Calculated properties

[HSE06 on r²SCAN geometries] amorphous InGaZnO4, O atom (bonded to 2 In and 1 Ga; 2.77 Å from the defect) at interstitial H (charge -1; as H on metal; nearest metals Ga at 1.6 Å, Zn at 2.0 Å, Ga at 2.8 Å, In at 3.0 Å and Ga at 3.3 Å) (remark: such values missed their lab check; a learned potential made the glass; usually not the lowest form at this charge; includes a lasting rearrangement of the glass): ¹⁷O NMR quadrupolar coupling parameter C_Q = 4.60 MHz